First-principles data

formula & symmetry & system & functional & result & measured \\
\hline
MgZrRu4 & F-43m & - & r2SCAN & lowest zone-center optical phonon frequency (negative if imaginary) 57.68 1/cm & - \\
Lu$_{2}$InBiO$_{6}$ & R3, no. 146 & - & PBEsol & lowest zone-center optical phonon frequency (negative if imaginary) 97.07 1/cm; ε$_{∞}$ (isotropic average) 5.274; isotropically averaged refractive index n(λ → ∞) 2.297; birefringence (n$_{e}$ − n$_{o}$) -0.051 & - \\
PdS6F2 & C2/m & - & r2SCAN+rVV10 & lowest zone-center optical phonon frequency (negative if imaginary) 61.32 1/cm & - \\
Sr2AlNbO6 & Fm-3m & +2% biaxial strain in the (111) plane & PBEsol & lowest zone-center optical phonon frequency (negative if imaginary) -45.17 1/cm & - \\
HgP$_{2}$ & I4$_{1}$22, no. 98 & - & PBEsol & lowest zone-center optical phonon frequency (negative if imaginary) 23.88 1/cm & - \\
KNbO3 & Amm2 & -1.2% biaxial strain in the (001) plane & r2SCAN & lowest zone-center optical phonon frequency (negative if imaginary) 146.2 1/cm; ε$_{∞}$ (isotropic average) 4.868; isotropically averaged refractive index n(λ → ∞) 2.206 & unstrained KNbO3 (Amm2): electronic permittivity = 4.69, refractive index = 2.2 (single crystal, at 633 nm) \\
Ga2AlAsSb2 & P3m1 & +2.25% uniaxial strain along [0001], other dimensions held & r2SCAN & lowest zone-center optical phonon frequency (negative if imaginary) 48.94 1/cm & - \\
CsCl-type PdIn & - & +2% biaxial strain in the (111) plane, other dimensions held & LDA & lowest zone-center optical phonon frequency (negative if imaginary) 126.7 1/cm & - \\